r2SCAN+U run on Ca3VO4 in I4/mmm, neutral V vacancy, V-rich finished: formation energy = 0.66 eV